Simulation summary

Calculations on Ru on Ga's site in zinc-blende GaSb in F-43m with r2SCAN+rVV10 with HSE06 band edges (remark: an unsure finite-size correction; spin-orbit coupling matters here, and is left out; less sure for a partly filled d or f shell) yield a (0/+) defect level above the top of the valence band of 0.27 eV and a (0/+) defect level below the bottom of the conduction band of 0.61 eV.